When Mo2V2S7Te in P3m1 is calculated with r²SCAN+D3(BJ), the density of states within about 0.4 eV of the Fermi energy is 0.222 states/eV per atom, the spin polarization near the Fermi level is -37.50 % and the largest local spin magnetic moment μ_spin is 0.976 Bohr magnetons.
When a Sb(Pd) center in CsCl-type PdAl (1 in 16) is calculated with hybrid DFT (HSE06), the density of states within about 0.4 eV of the Fermi energy is 0.229 states/eV per atom.
We ran r²SCAN+SOC on a neutral Mg-on-Al antisite in Mg2IrAl3 in R-3m (24-atom cell) and found that its density of states within about 0.4 eV of the Fermi energy is 0.316 states/eV per atom.
We ran vdW-DF2 on Ba2NiBiO6 in I4/mmm, #139 (remark: doubtful) and found that its density of states within about 0.4 eV of the Fermi energy is 0.492 states/eV per atom.
When a neutral H(i) center in Hf2S3 in R-3, #148 (30-atom cell) is calculated with hybrid DFT (HSE06), the density of states within about 0.4 eV of the Fermi energy is 0.254 states/eV per atom.
We ran DFT-LDA on Hf2ZrAl in P4/mmm, #123 and found that its density of states within about 0.4 eV of the Fermi energy is 0.817 states/eV per atom.
When a neutral Nb vacancy (site 1 of 2) in ZrNb2N3 in R32 (48-atom cell) is calculated with hybrid DFT (HSE06), the density of states within about 0.4 eV of the Fermi energy is 0.286 states/eV per atom.
We ran hybrid DFT (HSE06) on a Cu(Mg) center in Ca2MgNi2 in C2/m, #12 (1 in 7) and found that its density of states within about 0.4 eV of the Fermi energy is 0.352 states/eV per atom.